HSE gives one N atom replacing one O atom in a-InGaZnO4 cooled at a rate of 270 K ps⁻¹ (EF = E_CBM, chemical potentials from ½N2 and ½O2, O site with bonds of 1.84 Å to Ga, 2.05 and 2.18 Å to Zn and 2.14 Å to In before substitution) (remark: a learned potential made the glass; not checked against measurements, and a related check on crystals missed; one site in one model) a ΔEf (charge +1) of 6.28 eV and a ΔEf (charge -1) of 3.79 eV.
r²SCAN+rVV10//rev-vdW-DF2 gives Mo(C2H5)Br3 adsorbed on Mo(110) (remark: the same calculation in rev-vdW-DF2 missed its lab check; some starts fell apart, so it may be short-lived) an E_form using solid Mo and HBr, CH4 and H2 gases as references of -4.91 eV.
RPBE//rev-vdW-DF2 predicts that C2 adsorbed on O-precovered Ru(0001) with 13.8 O atoms per nm² (A = 1.02 nm²) (remark: the same calculation in rev-vdW-DF2 missed its lab check on clean surfaces) has an E_f (vs. CH4(g), H2(g)) of 7.60 eV and an adsorption energy difference from the bare surface (positive if weaker) of 4.00 eV.
HISS predicts that near-interface H interstitial in nitrided SiO2/4H-SiC on the polar faces (1.2 Å into the amorphous SiO2 from interface 2, the C face, (000-1), of 4H-SiC against nitrided SiO2, bonded to 1 N at charge +1, bonded to 1 C at charge -1, Fermi level at the VBM of 4H-SiC, against H2 molecules) (remark: one site in one model; probably a metastable form; the H stays a proton, with its electrons on the stack's own atoms; not checked against measurements) has a ΔEf, charge state 0 of 0.70 eV.
optB88-vdW//rev-vdW-DF2 gives CH2CHCH2O on the (0001) surface of cobalt (remark: the same calculation in rev-vdW-DF2 missed its lab check) a ΔEf (vs. CH4(g), H2O(g), H2(g)) of 2.37 eV.
RPBE//rev-vdW-DF2 gives CH2CC on CsCl-type RuSi(110) terminated by both Ru and Si (remark: the same calculation in rev-vdW-DF2 missed its lab check) an E_f (vs. CH4(g), H2(g)) of 5.18 eV.
optB88-vdW//rev-vdW-DF2 predicts that Rh(CH2CHCHCH2)Cp adsorbed on Rh(211) (remark: the same calculation in rev-vdW-DF2 missed its lab check) has a formation energy (against Rh(CH2CHCHCH2)Cp(g)) of -3.79 eV and a formation energy, ΔE_form, using solid Rh, CH4 gas and H2 gas as references of 7.11 eV.
rev-vdW-DF2 predicts that adsorbed SiIOC(CH3)(CHC(CH3)(O)) on CoSi2(110) with Co/Si termination (remark: this method missed its lab check) has a formation energy with gas-phase CH4, H2O, SiH4, HI and H2 molecules as reference of 1.97 eV.
rev-vdW-DF2 gives monatomic hydrogen adsorbed on the (111) facet of Al3Sc terminated by both Al and Sc after uptake of 8.6 chlorine adatoms per square nanometer (A = 1.16 nm²) (remark: this method missed its lab check on clean surfaces) a formation energy relative to H2(g) of -0.29 eV and an adsorption energy difference from the bare surface (positive if weaker) of 0.14 eV.
r²SCAN+rVV10//rev-vdW-DF2 gives Ir(CH3NC(CH3)NCH2) on the Ir(111) surface (remark: the same calculation in rev-vdW-DF2 missed its lab check) an E_form using solid Ir and CH4, NH3 and H2 gases as references of 4.94 eV.
rev-vdW-DF2 predicts that the Co(PF2) adsorbate on the Al/Co-terminated CoAl(110) facet (remark: this method missed its lab check) has an E_form using solid Co and HF, PH3 and H2 gases as references of -1.34 eV.
r²SCAN predicts that amorphous In2O3 with one added water molecule (intact or forming two hydroxyl groups) (at a site beside a void where it rests at charge 0 as two hydroxyls, with O bonded to In at 2.18 Å, In at 2.22 Å, In at 2.27 Å, and O bonded to In at 2.19 Å, In at 2.20 Å, In at 2.35 Å, Fermi level at the conduction band minimum, against water vapour) (remark: a learned potential made the glass; not checked against measurements, and a related check on crystals missed; without dispersion; one site in one model) has a ΔEf (charge 0) of -1.05 eV.
r²SCAN+rVV10//rev-vdW-DF2 predicts that MoCl adsorbed on Si-terminated tetragonal MoSi2(112) precovered with 7.3 Si per nm² (1.24 nm² cell) (remark: the same calculation in rev-vdW-DF2 missed its lab check on clean surfaces; the surface itself rearranges; the layer rearranges into a higher form than its reference, and a lower one may exist; the search may have missed a lower arrangement of the layer) has a formation energy, ΔE_form, using solid Mo, HCl gas and H2 gas as references of -1.69 eV and an adsorption energy difference from the bare surface (positive if weaker) of -0.09 eV.
optB88-vdW//rev-vdW-DF2 predicts that atomic Al adsorbed on Al/Ni-terminated NiAl(110) precovered with 10.7 O per nm² (A = 0.94 nm²) (remark: the same calculation in rev-vdW-DF2 missed its lab check on clean surfaces) has a formation energy relative to Al(s) of -1.10 eV and an adsorption energy difference from the bare surface (positive if weaker) of -1.22 eV.
r²SCAN+rVV10//rev-vdW-DF2 predicts that Ti(CH3NCH2)(N(CH3)2)2Cp adsorbed on Si-terminated C49-TiSi2(021) (axes a < c < b) (remark: the same calculation in rev-vdW-DF2 missed its lab check) has an E_form using solid Ti and CH4, NH3 and H2 gases as references of 9.35 eV.
r²SCAN+rVV10//rev-vdW-DF2 predicts that cyclo[CH(SiH)CHCHCHCH]* on Si-terminated IrSi(011) (lattice axes b < a < c) (remark: the same calculation in rev-vdW-DF2 missed its lab check) has a ΔEf (vs. SiH4(g), CH4(g), H2(g)) of 3.97 eV.
rev-vdW-DF2 gives Ti(CH3CH(CH3)O)(CH3C(CH3)O) adsorbed on Si/Ti-terminated Ti5Si3(0001) (remark: this method missed its lab check; the program warned about an electronic state) an E_form using solid Ti and CH4, H2O and H2 gases as references of -0.22 eV.
HSE gives interstitial F in a non-crystalline In-Ga-Zn mixed oxide (In:Ga:Zn = 2:1:2 by moles of metal) (at a site where it rests at charge -1 as a fluoride ion, with F bonded to Ga at 2.09 Å, Zn at 2.10 Å, In at 2.35 Å, Fermi level at the conduction band minimum, against ½F2) (remark: a learned potential made the glass; not checked against measurements; one site in one model) a ΔEf (charge -1) of -2.69 eV.